Calculated properties

crystal; case; method; remark; result
barium-doped TiO2 anatase with interstitial hydrogen (1 Ba in place of Ti and 2 H_int in 16 formula units); most stable configuration found, fully relaxed cell, C2 symmetry; DD-PBE0 on r2SCAN+rVV10 geometries; not checked against measurements; calculated E_gap 3.55 eV
amorphous InGaZnO4 of low density (4.75 g/cm³); "O atom (bonded to 2 In and 1 Ga; 3.35 Å from the defect) at interstitial H (charge +1; as a hydroxyl; nearest metals In at 2.7 Å, In at 2.8 Å, Zn at 2.9 Å, In at 3.2 Å and In at 3.6 Å)"; r2SCAN meta-GGA; "not checked against measurements; a learned potential made the glass; includes a lasting rearrangement of the glass; without the cell's charged background, about 0.2 eV higher per unit of positive charge; with the core hole its sign may differ"; "O 1s binding energy shift in the initial-state approximation, relative to the O mean in the pristine film 0.09 eV; initial-state O 1s core-level binding energy shift relative to the same atom in the defect-free structure 0.10 eV"